DFT results

- Bi2Cd in I4122: r2SCAN+rVV10 main component Vzz of the EFG tensor at Cd 3.77 ×10²¹ V/m², quadrupole asymmetry parameter for cadmium 0.09, main component Vzz of the EFG tensor at Bi -40.1 ×10²¹ V/m², quadrupole asymmetry parameter for bismuth 0.59, magnitude of the Bi quadrupole coupling constant 410 MHz, highest-frequency Bi NQR line 66.3 MHz
- RbAgZrTe3 in P21/m: r2SCAN+rVV10 calculated band-gap energy 0.3 eV
- ZrNiRuIn in F-43m: r2SCAN number of electrons in occupied 5s states per In atom 1.1, normalized first moment of the occupied In 5s projected density of states about EF -6.84 eV, number of electrons in occupied 5p states per In atom 2.4, normalized first moment of the occupied In 5p projected density of states about EF -3.39 eV
- Co7Fe in Immm: r2SCAN D(EF) 0.83 per eV per atom